First-principles data

## phosphorus atom replacing iridium at the Σ3 [1-10](112) symmetric tilt grain boundary in IrAl of CsCl type, substituting for Ir 1.4 Å from the boundary plane, one solute atom per 0.88 nm²
r2SCAN results
remark: not checked against measurements
segregation energy from a substitutional site in bulk IrAl (negative if bound): -1.06 eV